Computed values

Q: What does r2SCAN+rVV10 with HSE06 band edges give for Fm-3m Ag(111) on Fm-3m Mg2Sn(111) (remark: this method failed a lab check: a barrier's change between two metals on one substrate)?
A: The Schottky barrier Φn is 0.0478 eV and the Schottky barrier Φp is -0.00672 eV.